At the r2SCAN+rVV10//rev-vdW-DF2 level, MoO₂F₂* dissociation to MoO₂F* + F* at the (321) surface of molybdenum (remark: this method puts whole depositions too far uphill) shows a surface reaction energy ΔE, each adsorbate in its own cell of -0.66 eV.
At the optB88-vdW//rev-vdW-DF2 level, CH₂OH* dissociation to HCHO* + H* at the (101̄5) surface of ruthenium (remark: not checked against measurements) shows a surface reaction energy ΔE, each adsorbate in its own cell of -0.48 eV.
According to HSE06-D3(BJ)//r2SCAN+rVV10, the reaction [C2F3O2]* + Ru(EtCp)2 → EtCp* + [C2F3O2]Ru(EtCp) (Ru(EtCp)2 = bis(ethylcyclopentadienyl)ruthenium) at a full inhibitor layer of CF3COOH (bound by CF3COOH + OH* → C2O2F3* + H2O; 3.4 per nm²), less one molecule per cell, on a-SiO₂ slab with 4.1 surface OH per nm² (1.45 nm² cell) (remark: not checked against measurements; one patch of a glass that a learned potential made; the by-product is still bonded; the slab has a lower form) has a reaction energy ΔE_r from isolated reactants to the intermediate before by-product release of 1.75 eV.
At the RPBE//r2SCAN+rVV10 level, the reaction BuCN → C5H8N* + H* (by C-H scission; BuCN = pentanenitrile) on bare Cu(111) (0.88 nm² cell) (remark: not checked against measurements) shows an energy change of reaction from isolated reactants to adsorbed products of 1.37 eV.
According to rev-vdW-DF2, the reaction Sc(CH3CH(CH2)CH3)Cp2* → Sc(CH3C(CH2)CH3)Cp2* + H* on Al/Sc-terminated Al3Sc(111) (remark: this method puts whole depositions too far uphill; a pose with a barely broken bond is lower) has a surface reaction energy ΔE, each adsorbate in its own cell of 0.15 eV.
At the r2SCAN+rVV10//rev-vdW-DF2 level, the reaction CH3CH2CH2CH* → CH3CH2CH2C* + H* on Al-terminated RuAl(100) (remark: not checked against measurements) shows a surface reaction energy ΔE, each adsorbate in its own cell of 0.81 eV.
At the optB88-vdW//rev-vdW-DF2 level, Ir(211): C₂H₆* → 2 CH₃* (remark: not checked against measurements) shows a surface reaction energy ΔE, each adsorbate in its own cell of -0.70 eV.